First-principles data

Formula, Space group, System, Functional, Volume per atom [Å³/atom]
Ag₂Li₄BiSb, P4/nmm, uniaxial [100] strain of +1%, DFT-PBEsol, 17.8
Al₃GaO₆, R32, "R32 ordering, 46% unlike pairs", DFT-PBE, 9.0